| compound | symmetry | case | method | remark | result |
|---|---|---|---|---|---|
| amorphous HfO2 with 6.7 OH per nm² | - | dimethylbis(methylcyclopentadienyl)hafnium adsorbed on a full inhibitor layer of butanethiol (bound by BuSH + OH* → C4H9S* + H2O; 3.3 per nm²), 1.19 nm² cell | HSE06-D3(BJ)//r2SCAN+rVV10 | not checked against measurements; one patch of a glass that a learned potential made | adsorption energy of the intact molecule, negative when bound -0.85 eV |
| bare (010) surface of NiSi (space group Pnma, b < a and b < c) | - | surface Si atom (bonded to 4 Ni and Si, and to C of the adsorbate; 0.2 Å above the adsorbate-free surface's top heavy atom) beside reacted ZnMe2 (split into CH3Zn (on Ni and Si) and CH3 (on Si)), surface coverage 0.89 nm⁻² | PBEsol ΔSCF on r2SCAN+rVV10 geometries | its lab check passed, but had no case like this; the thin slab distorts; the surface is metastable, as it has a lower form; other products may be lower | Si 2p3/2 BE (vs. E$_F$, one-point calibration to experiment) 99.56 eV; Si 2p3/2 BE shift from the substrate signal -0.20 eV |
| hcp Ru(0001) / δ-Ni2Si(010) junction | - | bottom-to-top order, 11:2 surface-cell match, maximum strain 1.8%, 1° twist between close-packed rows of successive crystals | r2SCAN | an idealized interface | interlayer spacing between the lower Ru and the upper Ni$_2$Si 2.12 Å; closest Ru–Si contact across the lower Ru/upper Ni$_2$Si interface 2.40 Å; closest Ru–Ni contact across the lower Ru/upper Ni$_2$Si interface 2.43 Å |
| clean Ru(0001) surface | - | HfCl4 adsorbed on a full inhibitor layer of thiophene (bound by thiophene → C4H4S*; 2.5 per nm²), less one molecule per cell,, surface cell area 1.57 nm², p = 10 Pa | transition-state theory on r2SCAN+rVV10 | not checked against measurements; with estimated vibrations | log10 θ$_{eq}$ of the intact molecule at 250 °C, neglecting reactions 0.0 |
| amorphous InGaZnO$_4$ | - | In atom (neighbours O at 2.05, 2.10, 2.11, 2.25, 2.33 and 2.64 Å; nearest metal Zn at 3.12 Å; 3.57 Å from the defect) at interstitial H (charge 0; as H on metal; nearest metals Zn at 1.7 Å, Zn at 2.7 Å, Zn at 2.8 Å, Ga at 2.9 Å and Zn at 3.0 Å) | HSE06 on r2SCAN geometries | a learned potential made the glass; this method's Ga and In couplings were 30 to 70% too small in two measured radicals; the isotropic part lacks core polarization; this form is never the stable one in HSE06 | isotropic ¹¹⁵In HFCC -19.7 MHz; ¹¹⁵In A-tensor principal value (smallest by absolute value) -19.6 MHz; intermediate-magnitude principal value of the ¹¹⁵In hyperfine tensor -19.8 MHz; ¹¹⁵In hyperfine coupling tensor principal component (largest in magnitude) -19.8 MHz |
| second intermediate in the aqueous oxidation of the In-Sb bond of InCl2(H2O)-SbH2 (a cluster model of InSb) by H2O2 | - | 3 further explicit waters, etchant at 1 mol/L, multistep oxidation; at this point: with the bond whole and no new group other than water on the metal after the oxidant has split | B3LYP-D4/C-PCM | - | d(In–Sb) for the bond to the leaving group 3.122 Å |
| adlayer of TiCp on Si-terminated C49-TiSi2(021) (axes a < c < b) | - | simulation cell of 1.9 nm² in the surface plane | rev-vdW-DF2 | - | Φ at 2.1 adsorbates per nm² 4.23 eV; average QTAIM (Bader) charge per adsorbate at 2.1 nm⁻² 0.73 e; Φ at 2.6 adsorbates per nm² 3.98 eV; average QTAIM (Bader) charge per adsorbate at 2.6 nm⁻² 0.69 e; Φ at 3.2 adsorbates per nm² 3.77 eV; average QTAIM (Bader) charge per adsorbate at 3.2 nm⁻² 0.65 e |
| bond scission in Mo(HF)NF$_3$* to give MoNF$_3$* and HF* on a β-Mo$_2$N(001) slab terminated by Mo and N atoms | - | - | harmonic transition-state theory on rev-vdW-DF2 | this method missed its lab check on barriers; a lower minimum than the products' lies just after the saddle | lg(k$_{rev}$/s⁻¹) at 300 °C, site-normalised, unit coverages 9.8 |
| gas-phase reaction Sn(OEt)4 + H2S → Sn(OEt)3(SH) + EtOH | - | - | r2SCAN-D4//PBE0-D3(BJ) | not checked against measurements | reaction enthalpy at 298 K -32.6 kJ/mol |
| amorphous Si3N4 with 4.3 NH2 and 4.3 NH per nm² | - | reaction Mo(MeCp)(CO)2(NO) → Mo(MeCp)(CO)(NO)* + CO (Mo(MeCp)(CO)2(NO) = dicarbonyl(methylcyclopentadienyl)(nitrosyl)molybdenum) at a full inhibitor layer of acetylacetone (enol) (bound by Hacac + NH2* → C5H7O2* + NH3; 3.4 per nm²), less one molecule per cell,, 1.16 nm² cell | r2SCAN+rVV10 | an unconfirmed saddle; one patch of a glass that a learned potential made; the slab has a lower form | Bader net atomic charge of the reacting N at the saddle point -1.52 e; Bader net atomic charge of the reacting Mo at the saddle point 1.59 e; Bader net atomic charge of the reacting C at the saddle point 1.07 e |
| hydroxylated (-111) face of monoclinic-phase ZrO$_2$ bearing 4.5 bridging OH groups per square nanometer | - | C atom (bonded to 3 H and C) of intact adsorbed acetic acid, surface coverage 0.75 nm⁻² | HSE06 ΔSCF on r2SCAN+rVV10 geometries | its lab check passed, but had no case like this; at best metastable, as a reacted form is lower; a bond of the surface opens | C 1s binding energy (referenced to the vacuum level of the adsorbate-free surface, calibrated to one measured line) 290.33 eV |
| Σ19 (331)[1-10] symmetric tilt grain boundary in rock-salt TiC | - | - | r2SCAN | - | shortest C-C contact 1.35 Å; d$_{min}$(C-Ti) 2.02 Å; shortest Ti-Ti contact 2.80 Å |
| cleavage of hydrogen from surface-bound SiHCl$_3$, with SiCl$_3$ and H both staying adsorbed, on CoSi$_2$(111) terminated by silicon | - | - | harmonic transition-state theory on rev-vdW-DF2 | this method missed its lab check on barriers | base-10 logarithm of the forward reaction rate constant in s⁻¹ at 200 °C 6.7; base-10 logarithm of the forward reaction rate constant in s⁻¹ at 300 °C 7.7; base-10 logarithm of the forward reaction rate constant in s⁻¹ at 400 °C 8.4; lg(k$_{rev}$/s⁻¹) at 300 °C, site-normalised, unit coverages -0.9; log10 of the probability of reaction per surface impingement from the gas at 300 °C -5.2 |
| beta-SiC | - | chromium incorporated on the carbon sublattice, charge state +1, 3 unpaired electrons, off-site Cr resembling a vacancy-interstitial pair, free-carrier scattering neglected, defect concentration 1 × 10²⁰ cm⁻³ | HSE06 (partly with r2SCAN force constants) + T-matrix and Boltzmann transport | the same calculation in r2SCAN missed its lab check on dopants that give free carriers; leaves out scattering by the defect's spin or reorientation; may not be converged in the phonon mesh | lattice thermal conductivity at room temperature with defect scattering from the mass difference only 299 W m⁻¹ K⁻¹ |
| adsorbed titanium cluster of 2 atoms on clean α-Al$_2$O$_3$(0001) | - | lowest-energy isomer identified, without surface reaction | HSE06+D3(BJ)//r2SCAN+rVV10 | the same calculation in r2SCAN+rVV10 missed its lab check | E$_b$ = [n E$_{adatom}$/slab − E$_{cluster}$/slab − (n − 1) E$_{slab}$]/n 0.24 eV; single-atom removal energy, referenced to an isolated adatom on the surface 0.48 eV; E$_b$/n relative to isolated gas-phase atoms (positive = bound) 3.61 eV |
| clean (001)-oriented slab of monoclinic WO$_3$ | - | ligand transfer O* + SF4 → O-SF3* + F*, which hands F to a top W atom (originally bonded to 5 O), lateral cell area of 1.08 nm² | transition-state theory on HSE06-D3(BJ)//r2SCAN+rVV10 | not checked against measurements; a higher saddle may lie on the way; a lower path may exist | base-10 logarithm of the forward rate per unoccupied site in s⁻¹, from the gas at 1 Torr, 150 °C -11.5; base-10 logarithm of the forward rate per unoccupied site in s⁻¹, from the gas at 1 Torr, 250 °C -9.3; base-10 logarithm of the forward rate per unoccupied site in s⁻¹, from the gas at 1 Torr, 350 °C -7.7; base-10 logarithm of the forward rate constant in s⁻¹ at 150 °C, with the adsorbed state as the initial state -6.7; base-10 logarithm of the forward rate constant in s⁻¹ at 250 °C, with the adsorbed state as the initial state -3.1; base-10 logarithm of the forward rate constant in s⁻¹ at 350 °C, with the adsorbed state as the initial state -0.6 |
| unsupported (0001) nanosheet of 4 cation layers taken from the wurtzite polymorph of AlN (P6_3mc) | - | 3 each of F⁻ and H⁺ adsorbed on the positive and negative surfaces, respectively, per 2×2 cell of 33 Å² | LDA on r2SCAN+rVV10 geometries | not checked against measurements; rough, as the bare film leaves this phase | E$_{ads}$ per charge pair put on the faces of the bare film by taking up HF (negative if favourable) -3.233 eV |
| solid Hf(C16H34N2O2)(OiPr)2 (C16H34N2O2 has SMILES CN(CCN(C)CC([O-])C(C)(C)C)CC([O-])C(C)(C)C) | - | molecular crystal, space group P-1, Z = 2 in the primitive cell, hypothetical structure based on the Ti analogue | r2SCAN-D4//rev-vdW-DF2 | the same calculation in rev-vdW-DF2 missed its lab check on differences between like compounds | static sublimation energy without vibrational contributions 121.3 kJ/mol; Δ$_{sub}$H at 298 K (approximated by static Δ$_{sub}$E − 2RT) 116.3 kJ/mol; D4 contribution to ΔE$_{sub}$ (static) 87.0 kJ/mol |
| hexagonal zirconium cobalt boride ZrCo$_3$B$_2$ | No. 191 | r²SCAN geometry | LAK | the lattice has imaginary phonons at 295 K in one or more functionals | average carrier speed at the Fermi level 4.76 ×10⁵ m/s |
| free-standing 1T-HfSe$_2$ ML with OH in place of one Se atom | - | - | HSE06 | such sites, shapes and spins missed their lab check | μ$_{spin}$, net, at charge +1 0.0 μ_B; μ$_{spin}$, net, at charge -1 0.0 μ_B |
| shorted metal-ferroelectric-metal structure of Pca2_1 Hf$_{0.5}$Zr$_{0.5}$O$_2$(001) with Mo(110) as top and bottom electrodes | - | 8 cation planes thick, ordered alloy, bcc Mo strained to fit the film, abrupt single-domain model, polarization counted from cubic fluorite, with 1 O removed for each outermost cation at its top interface, polarized away from the top interface | HSE06 band edges on the r2SCAN+rVV10 line-up | this method missed its lab check | electron barrier height for polarization directed away from the interface 1.81 eV; conduction-band offset from the electrode Fermi level (P toward the interface) 1.97 eV; p-type Schottky barrier with polarisation pointing away from the interface 3.96 eV; hole Schottky barrier height with polarization pointing toward the interface 3.80 eV |
| tetragonal (P42/nmc) HfO2 with Al on 6.25% of the cation sites and compensating vacancies on 1.56% of the O sites | - | clamped to the polar phase's (111) plane at +3% biaxial strain, in its own lowest orientation, one quasi-random Hf30Al2O63 cell | r2SCAN+rVV10 | the tetragonal cell is distorted, and is tetragonal only on average | effective coordination number (ECN) of Al 4.6; average bond distance of Al to its bonded neighbors 1.858 Å; effective coordination number (ECN) of Hf 6.3; average bond distance of Hf to its bonded neighbors 2.121 Å; effective coordination number (ECN) of O 3.1; average bond distance of O to its bonded neighbors 2.101 Å |
| clean W(110) surface | - | (cyclopentadienyl)tris(dimethylamido)hafnium adsorbed on a full inhibitor layer of acetylacetone (enol) (bound by Hacac → C5H7O2* + ½ H2; 2.7 per nm²), lateral cell area: 1.48 nm² | transition-state theory on optB88-vdW//r2SCAN+rVV10 | not checked against measurements; with estimated vibrations | Arrhenius activation energy of molecular desorption at 250 °C 0.86 eV; base-10 logarithm of the rate constant for desorption of the intact molecule in s⁻¹ at 150 °C 8.9; base-10 logarithm of the rate constant for desorption of the intact molecule in s⁻¹ at 250 °C 10.8; base-10 logarithm of the rate constant for desorption of the intact molecule in s⁻¹ at 350 °C 12.2 |
| ion-pair production in the gas phase (e + CFClI$_2$ → CClI$_2$⁺ + F⁻ + e) | - | - | CCSD(T)//ωB97X-D3(BJ) | not checked against measurements | 0 K thermochemical threshold energy 8.55 eV |
| individual Au adatom on the (2×1) reconstruction of Si(100) with all dimer atoms singly H-terminated | - | - | transition-state theory on rev-vdW-DF2 | the same calculation in r2SCAN+rVV10 missed its lab check on barriers; the prefactor is assumed, and may be tenfold off | Γ$_{hop}$ per path in the easiest direction at 25 °C 0.027 s⁻¹; Γ$_{hop}$ per path in the easiest direction at 100 °C 26 s⁻¹; Γ$_{hop}$ per path in the easiest direction at 250 °C 71000 s⁻¹; Γ$_{hop}$ per path in the easiest direction at 400 °C 6.1e+06 s⁻¹ |
| baddeleyite-type ZrO$_2$ (P21/c) containing compensating V_O on 3.12% of the O sublattice and 6.25% Sr (cation basis) that fills in turn neighboring cation planes whose normal is the polar phase's b axis | - | fully relaxed Zr$_{30}$Sr$_2$O$_{62}$ supercell | r2SCAN+rVV10 | - | average Bader charge of Sr 1.59 e; average Bader charge of Zr 2.67 e; average Bader charge of O -1.34 e |
| elementary step AlClF* → AlCl* + F* at the Al/Rh-terminated (110) surface of RhAl | - | - | rev-vdW-DF2 | this method missed its lab check | activation energy from the adsorbed reactant 0.84 eV |
| amorphous SiO$_2$ with 4.1 OH per 100 Å² of surface | - | reaction O-[C3H9Si]* + Hf(OiPr)4 → O-Hf(OiPr)3* + [C3H9Si]OiPr (Hf(OiPr)4 = tetraisopropoxohafnium) at a full inhibitor layer of (dimethylamino)trimethylsilane (bound by SiMe3(NMe2) + H* → SiC3H9* + C2H7N; 2.8 per nm²), lateral cell area: 1.45 nm² | ωB97M-V//r2SCAN+rVV10 | not checked against measurements; one patch of a glass that a learned potential made; the separated products may be too high; the slab has a lower form | reaction energy to the fully separated products, referenced to the separated reactants -0.40 eV |
| amorphous Ta$_2$O$_5$ with 4.7 OH per 100 Å² of surface | - | reaction O-H* + Ru(EtCp)(NC4H4) → O-Ru(EtCp)* + pyrrole (Ru(EtCp)(NC4H4) = (ethylcyclopentadienyl)(pyrrolyl)ruthenium), lateral cell area: 1.27 nm² | optB88-vdW//r2SCAN+rVV10 | not checked against measurements; one patch of a glass that a learned potential made; the slab has a lower form | energy of the adsorbed products relative to the separated reactants -1.32 eV; reaction energy to the fully separated products, referenced to the separated reactants -0.22 eV; reaction energy from the separated reactants to the separated products, with the surface annealed -0.51 eV; desorption energy of the gaseous by-product 1.10 eV |
| cubic C | No. 227 | glide on (111) with slip vector 1/6[11-2], glide-set slip next to an existing ISF, twinning path | r2SCAN | - | slip vector magnitude 1.453 Å |
| N on O's site in amorphous In-Ga-Zn oxide (In:Ga:Zn = 3:1:1) | - | at an O site originally bonded to Ga at 1.86 Å, Zn at 2.06 Å, In at 2.34 Å, In at 2.48 Å, Fermi level at the conduction band minimum, against ½N2 and ½O2 | DD-PBE0 | a learned potential made the glass; not checked against measurements, and a related check on crystals missed; a single hole may be bound too weakly; one site in one model | defect formation energy, q = 0 4.66 eV |
| first transition state in the aqueous cleavage of the Si-N bond of Si(OH)2-NH in the ring Si(OH)2NH(SiH2NH)3 (a cluster model of silicon nitride) by water | - | 3 further explicit waters, in pure water, associative path; at this point: Si-O forms | ωB97M-V/SMD//B3LYP-D4 | - | Si-N WBO (bond to leaving group) 0.74; IAO partial charge of the central Si 1.80 e; IAO charge on the leaving N -1.19 e; Wiberg index of the developing Si···O bond 0.19 |